DFT results

Crystal, System, Theory, Remark, Result
Ru-for-Al substitution at the Al₃Sc(111)‖bilayer-graphene coincidence interface, "one solute atom per 0.87 nm², matched at 3:16 surface cells, rotated by 30°, graphene strained by 1.8% and 1.8%", rev-vdW-DF2, "the same calculation in r2SCAN missed its lab check; an idealized interface, with no sites tried inside the graphene; a lower, rearranged form isn't counted", "Rice-Wang ΔW_sep per solute, solute retained on the cleaved Al₃Sc surface (< 0 embrittling) 0.01 eV"
monoclinic HfO₂, "iron interstitial, net spin 4 μB at charge +2 and 3 μB at charge +1", HISS, such values missed their lab check, "E_em^vert (e⁻ capture, initial q = +2) 1.49 eV; Franck-Condon photoionization energy for electron release from charge +1 3.50 eV"